First-principles data

Task: estimate the RPBE result for F diffusion along the Σ3(111)[1-10] symmetric tilt GB in fcc Al (remark: the same calculation in r2SCAN missed its lab check).
Answer: migration barrier of the pair of substitutional F and a vacancy on Al sites (along [1-10]) 0.85 eV, migration barrier of the pair of substitutional F and a vacancy on Al sites (along [11-2]) 0.85 eV, migration barrier of the interstitial F (along [1-10]) 0.37 eV and migration barrier of the interstitial F (along [11-2]) 0.37 eV